{"compound": "InN₃W", "space_group": "Cmme, no. 67", "method": "r²SCAN", "calculated band gap [eV]": 1.31}